{"formula": "NpMn₂Ge₂", "sg": "No. 139", "xc": "HSE12s", "remark": "not the ground state", "theoretical band-gap energy [eV]": 0.00}
{"formula": "CrN", "sg": "No. 139", "xc": "DFT (PBEsol)", "theoretical band-gap energy [eV]": 0.00}
{"formula": "LiSc₂BiO₆", "sg": "No. 146", "case": "R3-ordered, unlike-pair fraction 12%", "xc": "PBE0", "theoretical band-gap energy [eV]": 2.36}
{"formula": "ScW5", "sg": "C2/m", "xc": "DFT (PBEsol)", "theoretical band-gap energy [eV]": 0.00}
{"formula": "rock-salt CdTe", "sg": "Fm-3m", "case": "+0.8% uniaxial strain along [001]", "xc": "DFT (r2SCAN)", "theoretical band-gap energy [eV]": 0.00, "experiment": "unstrained CdTe (F-43m): band gap 1.47 eV (300 K)"}
{"formula": "RbBr₃", "sg": "No. 166", "case": "constrained to the KBr₃ lattice", "xc": "hybrid DFT (HSE06)", "theoretical band-gap energy [eV]": 3.29}
{"formula": "FeIn2SnO6", "sg": "R-3", "case": "spins ferromagnetic", "xc": "hybrid DFT (HSE06)", "theoretical band-gap energy [eV]": 0.00}
{"formula": "InAl5As5Sb", "sg": "Cm", "case": "+1.6% uniaxial strain along [010]", "xc": "B1WC", "theoretical band-gap energy [eV]": 1.76}
{"formula": "ZrV₂C₂", "sg": "No. 166", "xc": "DFT (LDA)", "theoretical band-gap energy [eV]": 0.00}
{"formula": "SrCaSnO₄", "sg": "No. 63", "xc": "hybrid DFT (HSE06)", "theoretical band-gap energy [eV]": 4.52}
{"formula": "1T-HfTe2", "sg": "P-3m1", "case": "+2.4% shear strain between [11-20] and [0001]", "xc": "HSE06+D3(BJ)", "theoretical band-gap energy [eV]": 0.00}
{"formula": "Pb₅Se₇", "sg": "No. 12", "xc": "DFT (PBEsol)", "theoretical band-gap energy [eV]": 0.00}
{"formula": "BaCoNi₃O₈", "sg": "No. 166", "xc": "rev-vdW-DF2", "theoretical band-gap energy [eV]": 0.00}
{"formula": "Ti₂Ir₂Zn", "sg": "No. 127", "xc": "DFT (PBEsol)", "theoretical band-gap energy [eV]": 0.00}
{"formula": "Ti₂TaSe₂Te₄", "sg": "No. 156", "xc": "r2SCAN-L", "theoretical band-gap energy [eV]": 0.00}
{"formula": "Zn₂Al₂S₂Se₃", "sg": "No. 164", "xc": "HSE06+D3(BJ)", "theoretical band-gap energy [eV]": 1.29}